Calculated properties

reduced-density amorphous InGaZnO4 (ρ = 5.24 g cm⁻³), O atom (bonded to 2 In and 1 Ga at 1.85 to 2.08 Å), defect-free, quenched sample 6 by LAK on r2SCAN geometries (remark: such values missed their lab check; a learned potential made the glass) → quadrupole coupling C_Q of ¹⁷O 4.13 MHz